Fe3Co7 [Amm2] / SevenNet-0 (machine-learned potential) / formation energy -0.02 eV/atom
BaZnOS [Cmcm] / DFT (LDA) / formation energy -2.14 eV/atom
SnSiGe2 [P-4m2] / DFT (PBE) / formation energy 0.07 eV/atom
TaCoCuAl [Pmm2] / SCAN (remark: doubtful: it includes the strain energy of another functional's geometry) / formation energy -0.05 eV/atom
H12CuSnN2O6 [P-1] / r²SCAN+D3(BJ) / formation energy -0.93 eV/atom
HfNbRu2Mo4 [P4/mmm] / AM05 (remark: doubtful: it includes the strain energy of another functional's geometry) / formation energy 0.09 eV/atom
cubic ZnIn2S4 [Fd-3m] / DFT (PBE) / formation energy -0.63 eV/atom
TaMo2ReS8 [P3m1] / DFT (LDA) (remark: doubtful: it includes the strain energy of another functional's geometry) / formation energy -1.05 eV/atom